## S/Ir(100) with 0.9 S atoms nm⁻² adsorbed on the originally clean surface, simulation cell with a 1.18 nm² cross-section parallel to the surface
RPBE//r²SCAN+rVV10 results
remark: r2SCAN+rVV10 missed its lab check on level shifts
work function: 5.32 eV
Φ(modified) − Φ(unmodified): -0.08 eV